Simulation summary

Crystal & System & Theory & Remark & Result \\
\hline
L12 Pd3Sc & grain-boundary-free, perfectly rough surfaces (p = 0), orientationally averaged & r2SCAN + a Boltzmann size-effect model & not checked against measurements; its bulk resistivity comes from a calculation that missed its lab check & electrical resistivity at T = 295 K for a square cross-section interconnect line with 5 nm width 39.4 μΩ cm; electrical resistivity at T = 295 K for a square cross-section interconnect line with 10 nm width 25.9 μΩ cm; electrical resistivity at T = 295 K for a square cross-section interconnect line with 20 nm width 18.7 μΩ cm; electrical resistivity at T = 295 K for a square cross-section interconnect line with 50 nm width 14.1 μΩ cm \\
hcp Mg & (0001)-oriented single crystal, current in the (0001) plane at 90° to [11-20], completely diffuse boundary scattering at the surfaces & r2SCAN + a Boltzmann size-effect model & not checked against measurements & electrical resistivity at T = 295 K for a square cross-section interconnect line with 5 nm width 25.4 μΩ cm; electrical resistivity at T = 295 K for a square cross-section interconnect line with 10 nm width 14.9 μΩ cm; electrical resistivity at T = 295 K for a square cross-section interconnect line with 20 nm width 9.48 μΩ cm \\